crystal  space group  theory  result
orthorhombic MgTa2O5  Cmcm, No. 63  r²SCAN  density of states within about 0.4 eV of the Fermi level 0.120 states/eV per atom
tetragonal Mn5Fe3N2  I4/mmm, No. 139  LDA  density of states within about 0.4 eV of the Fermi level 0.921 states/eV per atom; spin polarisation near the Fermi level -14.01 %; largest spin moment on one atom 2.966 μB